## TiTaNbIr [F-43m]
SevenNet-0 (machine-learned potential) results
GH: 23.90 GPa
Hill-averaged Young's modulus: 69.38 GPa
stiffness matrix element C11: 257.7 GPa
stiffness matrix element C12: 227.7 GPa
stiffness matrix element C44: 32.63 GPa
νH: 0.451